Ce on Ti's site in cubic SrTiO3 (space group Pm-3m) was studied in DD-RSH-CAM, where its nearest-neighbour distance d_NN of Ce (neighbour: O), charge 0 equals 2.13 Å and its off-center distance of the Ce dopant, charge state 0 equals 0.00 Å.